Calculated properties

formula; symmetry; system; method; DOS near EF (about ±0.2 eV) [states/eV per atom]; Fermi velocity averaged over the Fermi surface [10⁵ m/s]; spin polarisation near the Fermi level [%]; highest spin moment of any atom [μB]; total energy per atom referenced to zero strain [meV/atom]; axial stress under uniaxial loading (tensile positive) [GPa]
cubic FeRhCoSi; F4̄3m; uniaxially strained by -2% along [001]; rev-vdW-DF2; 1.384; 1.987; -68.47; 2.782; -0.992; 0.424